formula & symmetry & method & average DOS within approximately ±0.2 eV of the Fermi level [states/eV per atom] & mean Fermi velocity ⟨v$_{F}$⟩ [10⁵ m/s] \\
\hline
AuCaInPt & R3m & LDA (VWN) & 0.443 & 7.576 \\